Compound & System & Method & Remark & Overall reaction energy, normalized per atom removed [eV] \\
\hline
a-HfF4 & reaction Hf* + 4 F* + 4 Zn(C2H5)2(g) → Hf vacancy + Hf(C2H5)4(g) + 4 ZnF(C2H5)(g) at a top Hf atom (originally bonded to 6 F), 1.39 nm² supercell & r2SCAN+rVV10 & this method missed its lab check on which materials etch; one site of one small amorphous model & 7.87 \\